Formula	Symmetry	System	Method	Result
Hg5CdS6	Pm	-2.25% biaxial strain in the (001) plane, other dimensions held	PET-OMat-S (machine-learned potential)	ΔE vs. the undeformed cell 10.35 meV/atom; mean in-plane stress σ_∥ (positive = tensile) -2.892 GPa
Sb2Ge3O9	-	nanosheet, +1% uniaxial strain in its plane, at right angles to a shortest lattice vector	LDA	EA 2.56 eV